First-principles data

| Crystal | Space group | Case | Method | Magnetic-ion PDOS normalized to the total DOS at the poorer DMFT gap edge (0 when the gap is absent or determined by a wide band) [%] |
|---|---|---|---|---|
| Fe2IrPt | I4/mmm | double counting: fixed, kelvin: 600 | PBEsol+DMFT at 600 K with a fixed double counting | 0.0 |
| ZnFe6O7 | R-3 | double counting: following, kelvin: 600 | PBEsol+DMFT at 600 K | 0.0 |